Computed values

r²SCAN+rVV10 shifted to the HSE06 gap gives MgCd₂Br₆ (C2/m, #12) an energy at which direct absorption first reaches 1 per micrometre of 4.49 eV, a calculated optical absorption onset relative to Eg of 0.25 eV, an energy at which direct absorption first reaches 10 per micrometre of 5.18 eV, an α at 589 nm (direct transitions only) of 0.00 per μm and an ideal solar conversion efficiency of a 0.5 micron thick PV cell without phonon-assisted absorption of 0.0 %.
r²SCAN+U shifted to the HSE06 gap gives CuMn₂(AsO₄)₂ (P-1, #2) an energy at which direct absorption first reaches 1 per micrometre of 2.80 eV, a calculated optical absorption onset relative to Eg of 0.09 eV, an energy at which direct absorption first reaches 10 per micrometre of 2.90 eV, an α at 589 nm (direct transitions only) of 0.00 per μm and an ideal solar conversion efficiency of a 0.5 micron thick PV cell without phonon-assisted absorption of 6.7 %.
r²SCAN shifted to the HSE06 gap gives SrCa3S4 (Cmmm) an energy at which direct absorption first reaches 1 per micrometre of 4.10 eV, a calculated optical absorption onset relative to Eg of 0.70 eV, an energy at which direct absorption first reaches 10 per micrometre of 4.25 eV, an α at 589 nm (direct transitions only) of 0.00 per μm and an ideal solar conversion efficiency of a 0.5 micron thick PV cell without phonon-assisted absorption of 0.0 %.
r²SCAN+rVV10 shifted to the HSE06 gap predicts that KCaZnBr₅ (C2/c, #15) has an energy at which direct absorption first reaches 1 per micrometre of 5.15 eV, a calculated optical absorption onset relative to Eg of 0.07 eV, an energy at which direct absorption first reaches 10 per micrometre of 5.79 eV, an α at 589 nm (direct transitions only) of 0.00 per μm and an ideal solar conversion efficiency of a 0.5 micron thick PV cell without phonon-assisted absorption of 0.0 %.
r²SCAN shifted to the HSE06 gap predicts that LiHgGaF₆ (P-31c, #163) has an energy at which direct absorption first reaches 1 per micrometre of 5.45 eV, a calculated optical absorption onset relative to Eg of 0.70 eV, an energy at which direct absorption first reaches 10 per micrometre of 6.25 eV, an α at 589 nm (direct transitions only) of 0.00 per μm and an ideal solar conversion efficiency of a 0.5 micron thick PV cell without phonon-assisted absorption of 0.0 %.
r²SCAN+rVV10 shifted to the HSE06 gap gives C₂₆H₃₂N₆NiO₈ (P-1, #2) an energy at which direct absorption first reaches 1 per micrometre of 3.69 eV, a calculated optical absorption onset relative to Eg of 0.19 eV, an energy at which direct absorption first reaches 10 per micrometre of 4.83 eV, an α at 589 nm (direct transitions only) of 0.00 per μm and an ideal solar conversion efficiency of a 0.5 micron thick PV cell without phonon-assisted absorption of 0.5 %.
r²SCAN shifted to the HSE06 gap predicts that SrBi₂SnO₆ (R3, #146) has an energy at which direct absorption first reaches 1 per micrometre of 4.14 eV, a calculated optical absorption onset relative to Eg of 0.05 eV, an energy at which direct absorption first reaches 10 per micrometre of 4.18 eV, an α at 589 nm (direct transitions only) of 0.00 per μm and an ideal solar conversion efficiency of a 0.5 micron thick PV cell without phonon-assisted absorption of 0.0 %.
r²SCAN+rVV10 shifted to the HSE06 gap predicts that KIrCl4 (C2/c) has an energy at which direct absorption first reaches 1 per micrometre of 3.66 eV, a calculated optical absorption onset relative to Eg of 0.09 eV, an energy at which direct absorption first reaches 10 per micrometre of 3.86 eV, an α at 589 nm (direct transitions only) of 0.00 per μm and an ideal solar conversion efficiency of a 0.5 micron thick PV cell without phonon-assisted absorption of 0.6 %.
r²SCAN+rVV10 shifted to the HSE06 gap gives Rb₂NpCl₄F₂ (C2/m, #12) an energy at which direct absorption first reaches 1 per micrometre of 3.91 eV, a calculated optical absorption onset relative to Eg of 0.15 eV, an energy at which direct absorption first reaches 10 per micrometre of 6.33 eV, an α at 589 nm (direct transitions only) of 0.00 per μm and an ideal solar conversion efficiency of a 0.5 micron thick PV cell without phonon-assisted absorption of 0.1 %.
r²SCAN+rVV10 shifted to the HSE06 gap gives PbAlBrCl₄ (C2/m, #12) an energy at which direct absorption first reaches 1 per micrometre of 4.83 eV, a calculated optical absorption onset relative to Eg of 0.04 eV, an energy at which direct absorption first reaches 10 per micrometre of 5.27 eV, an α at 589 nm (direct transitions only) of 0.00 per μm and an ideal solar conversion efficiency of a 0.5 micron thick PV cell without phonon-assisted absorption of 0.0 %.
r²SCAN+U shifted to the HSE06 gap gives NaNi(SO₄)F·2H₂O (P2₁/m, #11) an energy at which direct absorption first reaches 1 per micrometre of 6.26 eV, a calculated optical absorption onset relative to Eg of 0.10 eV, an energy at which direct absorption first reaches 10 per micrometre of 6.83 eV, an α at 589 nm (direct transitions only) of 0.00 per μm and an ideal solar conversion efficiency of a 0.5 micron thick PV cell without phonon-assisted absorption of 0.0 %.
r²SCAN shifted to the HSE06 gap gives ScAsO4 (Cmcm) an energy at which direct absorption first reaches 1 per micrometre of 6.11 eV, a calculated optical absorption onset relative to Eg of 1.11 eV, an energy at which direct absorption first reaches 10 per micrometre of 6.68 eV, an α at 589 nm (direct transitions only) of 0.00 per μm and an ideal solar conversion efficiency of a 0.5 micron thick PV cell without phonon-assisted absorption of 0.0 %.